[r2SCAN+rVV10] ammonium hexachlorostannate ((NH4)2SnCl6) (Fm-3m, #225): nitrogen electric field gradient (Vzz) = 0.00 ×10²¹ V/m², hydrogen electric field gradient (Vzz) = 3.11 ×10²¹ V/m², EFG asymmetry (H) = 0.00, H quadrupolar coupling constant CQ (absolute value) = 0.215 MHz, highest pure quadrupole resonance frequency of hydrogen = 0.161 MHz, tin electric field gradient (Vzz) = 0.00 ×10²¹ V/m²